{"formula": "Ti2Si", "sg": "No. 140", "xc": "r2SCAN", "rigidity modulus [GPa]": 109, "Young's modulus E [GPa]": 263}